Calculated properties

With DFT-HSE06, we obtain for the (001) surface of ε-Cu3Sn (Pmmn) (14.3 Å film) a work function of 4.55 eV.

With DFT-r2SCAN, we obtain for Br substituting for S (site 2 of 6) in a sheet of W4MoS6Te4 (1 in 18) (remark: doubtful: the run may have ended in a false, metastable or unconverged electronic or spin state) a work function of 3.63 eV.